Calculated properties

Q: What does WC give for MgCuPI [Pmm2]?
A: The DOS near E_F (about ±0.2 eV) is 0.504 states/eV per atom and the average band velocity magnitude at E_F is 3.217 10⁵ m/s.

Q: What does HSE06 give for Co₂NiSiO₄ [Fmm2]?
A: The calculated energy gap is 0.30 eV.

Q: What does r²SCAN+SOC give for ordered Cs₀.₅Rb₀.₅F₂ [P4/mmm] (remark: doubtful: it includes the strain energy of another functional's geometry)?
A: The energy relative to the ordered Cmmm structure is -0.537 meV per atom.

As measured, unstrained Ti3Al (P63/mmc) has a band gap of 0 eV (metallic, no gap).
Q: What does PBEsol give for Ti₃Al [P6₃/mmc] (+2.4% biaxial strain in the (10-10) plane)?
A: The calculated energy gap is 0.00 eV.

Q: What does HSE06 give for BiTlF₆ [R-3]?
A: The average electron effective mass is 0.66 m0.

Task: estimate the r2SCAN result for ZnBe₂S₃ [Cc].
Answer: heat of formation -1.13 eV/atom

Q: What does SG4 give for PbTe₂ [Pa-3]?
A: The mean atomic volume is 36.6 Å^3/atom.

Q: What does PET-MAD-S 1.6 (machine-learned potential) give for ordered Zn₀.₆Hg₀.₄S₀.₈Te₀.₂ [Imm2] (+0.8% biaxial strain in the (001) plane)?
A: The E(ε) − E(0) is 0.615 meV per atom and the ⟨σ_∥⟩ (tension positive) is 0.497 GPa.

Task: estimate the TPSSh result for Pb₅TaSb₃O₁₅ [P3m1].
Answer: calculated energy gap 1.97 eV

Q: What does r²SCAN+rVV10 give for V₃W₆Mo₂ [C2/m]?
A: The calculated energy gap is 0.00 eV.

Task: estimate the PBEsol result for Ta₆FeP₂ [P-62m] (+3.38% shear strain between [1-100] and [11-20]).
Answer: DOS near E_F (about ±0.2 eV) 0.694 states/eV per atom, E(ε) − E(0) 5.814 meV per atom and shear stress τ 3.538 GPa

Task: estimate the SevenNet-0 (machine-learned potential) result for La3Ni2O6 [I4/mmm] (+1.2% biaxial strain in the (001) plane).
Answer: E(ε) − E(0) 2.494 meV per atom and ⟨σ_∥⟩ (tension positive) 2.278 GPa